Simulation summary

- Ti2AgC [P-3m1], (0001) surface: r²SCAN (remark: on (0001), O next to Ag, H to Ti) energy of H2O's fragments side by side in r2SCAN -0.82 eV
- tetragonal mercury beryllium telluride (HgBe3Te4) [P-4m2], H interstitial defect: r2SCAN+rVV10, against HSE06's band edges defect's donor level, below the conduction-band bottom 1.13 eV, defect's acceptor level, above the valence-band top 0.63 eV, defect's deepest level, from the nearer band edge 0.63 eV, formation energy of interstitial H⁺ at the valence-band top 1.33 eV
- triclinic Ag2Te3O8 [P-1]: r²SCAN shear modulus 22 GPa, Young's modulus 58 GPa
- orthorhombic AlSi2C2N [Pmn21]: r²SCAN density 3.23 g/cm³, cohesive energy 6.19 eV/atom